Computed values

LDA on r2SCAN+rVV10 geometries gives the Ir(110)/Hf₀.₅Zr₀.₅O₂(100)/Ir(110) heterostructure in short circuit with Hf₀.₅Zr₀.₅O₂ in the P42/nmc phase (8 cation planes thick, ordered alloy, clamped to the polar phase's lattice, pseudocubic indices, fourfold axis in the plane along the polar phase's long axis, fcc Ir strained to fit the film, abrupt single-domain model) (remark: not checked against measurements) an energy relative to the same capacitor with a polar film of 55 meV per formula unit and a part of the energy relative to the polar capacitor that comes from the two interfaces and the field of -0.02 J/m².